First-principles data

| Formula | Space group | System | Theory | Remark | Result |
|---|---|---|---|---|---|
| NH2- and NH-covered beta-phase Si3N4(0001) (6.0 and 6.0 per nm², respectively) | - | Cl atom (in Cl4Ta; bonded to Ta; one of 4 alike) of the adsorbed product of the step N-H* + TaCl5 → N-TaCl4* + HCl, areal coverage of 0.67 per square nanometer | PBEsol ΔSCF on r2SCAN+rVV10 geometries | not checked against measurements; the product may have lower forms | Cl 2p3/2 BE shift from the 5-atom average of Cl bonded to Ta in gas-phase TaCl5 -3.51 eV |
| fluorinated monoclinic HfO2(-111) at a coverage of 18.3 F nm⁻² | - | one impact of a neutral 50 eV Ar atom, normal incidence at 0 K, aimed 0.1 Å off the highest Hf, the path missing an F 1.8 Å above the top by 0.54 Å and a top-level Hf by 0.10 Å, z measured downward from the host's highest atom, negative above it | r2SCAN molecular dynamics | the total energy wasn't well conserved; one trajectory, not a mean | projectile KE after 0.8 fs 50.01 eV; projectile KE after 5 fs 49.85 eV; projectile KE after 9.2 fs 47.97 eV; projectile KE after 13.7 fs 36.22 eV; projectile KE after 16.8 fs 23.25 eV; projectile KE after 20.1 fs 16.27 eV |
| wurtzite AlN | P63mc | Ti on Al's site next to Zr on Al's site, charge +1, spin 1/2, about Cs symmetry | HSE | - | net spin magnetization summed over all Al sites 0.05 electrons; net spin magnetization summed over all N sites 0.10 electrons; net spin magnetization summed over all Ti sites 0.81 electrons; net spin magnetization summed over all Zr sites 0.04 electrons |
| amorphous In-Ga-Zn oxide (In:Ga:Zn = 3:2:1) | - | O atom (neighbours Ga at 1.94 Å (which has 4 O), In at 2.13 Å (5 O), In at 2.17 Å (4 O), In at 2.24 Å (6 O)), defect-free, quenched sample 2, 1 eV broadening, energy scale calibrated to ZnO's measured peak | r2SCAN with half a core hole | such values missed their lab check; a learned potential made the glass | O K-edge absorption onset at a cross section of 0.25 Mb 532.20 eV; absorption-weighted mean photon energy ⟨E⟩ at the O K edge from 528 to 548 eV 538.64 eV; energy position of peak 1 of 3 in the O K-edge X-ray absorption near-edge structure 533.8 eV; E_peak (O K-edge XAS, 2nd of 3 peaks) 537.7 eV; energy of the 3rd of 3 peaks in the O K-edge XAS spectrum 544.6 eV |
| monoclinic Ga2O3 | - | substitutional lithium impurity at the gallium site complexed with a substitutional nitrogen impurity at the oxygen site, charge +1, spin 1, on the Ga site with 4 O at a mean 1.84 Å and the O site with 3 Ga at a mean 1.91 Å, about C1 symmetry, nucleus: N with 1 O at 1.27 Å, 1 Ga at 2.20 Å and 1 Li at 2.36 Å, part of the defect and with the most spin | HSE | - | l = 1 component of the spin population in the atom's PAW sphere 0.963 electrons |
| clean Ru(0001) | - | O atom (in CO; bonded to C) of the adsorbed product of the step W(CO)6 → W(CO)5* + CO*, areal coverage of 0.99 per square nanometer | RPBE ΔSCF on r2SCAN+rVV10 geometries | its lab check passed, but had no case like this; the product may have lower forms | O 1s BE (vs. EF, one-point calibration to experiment) 531.69 eV |
| α-cristobalite SiO2(101) with 4.9 single silanols per nm² | - | N atom (in a molecule with no bond to the surface; bonded to 2 H and Si; accepting an H bond from O, donating an H bond to O) of intact adsorbed SiMe3(NH2), coverage 0.61 per nm² | HSE06 ΔSCF on r2SCAN+rVV10 geometries | not checked against measurements | core-level N 1s binding-energy shift (relative to N bonded to 2 H and Si in gaseous SiMe3(NH2)) 0.26 eV |
| SiHCl2 adsorbed on Si-terminated C54-TiSi2(111) precovered with 3.9 (Cp) per nm² | - | 1.82 nm² cell | optB88-vdW//rev-vdW-DF2 | the same calculation in rev-vdW-DF2 missed its lab check on clean surfaces; the layer has a lower arrangement that the search missed | formation energy relative to HCl(g), SiH4(g) and H2(g) -1.54 eV |
| B3 AlAs | - | substitutional scandium impurity at the aluminum site, charge 0, atom: Al with 4 As at 2.45 to 2.46 Å, 4.1 Å from the defect | PBEsol ΔSCF on r2SCAN geometries | such values missed their lab check, which had only other elements; one k-point can split like atoms by about 0.3 eV | Al 2p core-level binding energy shift from the defect-free crystal 0.01 eV |
| a regular Si-O bond near the interface of nitrided SiO2 on Si0.75Ge0.25(110) strained to Si | - | 0.0 Å into the amorphous SiO2 from interface 1, total charge 0, reaction: among the atoms of Si-O + H2, a step that breaks H-H and forms Si-H and O-H | r²SCAN | one path at one site in one model; a more direct path may be much lower; only H's modes are counted; not checked against measurements | ZPE correction to Ea,fwd with ordinary hydrogen (protium) -0.025 eV; ΔZPE of the forward barrier for D -0.018 eV; change in reverse barrier height due to zero-point energy, H case -0.139 eV; ZPE correction to the reverse activation energy (D) -0.099 eV; ZPE(final state) − ZPE(initial state), H isotope 0.114 eV; ZPE correction to the reaction energy (D) 0.081 eV |
| VSi2 | P6_222 | helium interstitial, another low-energy site, He coordinated by 2 V and 2 Si, 1.50 Å from the closest ideal Si lattice site | r²SCAN | - | He Bader charge -0.17 e; QTAIM atomic basin volume of He 3.6 Å3 |
| reaction NO* → N* + O* on Sc/Si-terminated ScSi(010) (axes c < a < b) | - | - | harmonic transition-state theory on rev-vdW-DF2 | this method missed its lab check on barriers | log10 of the reverse reaction rate per site in s⁻¹ at unit coverages and 300 °C -8.0 |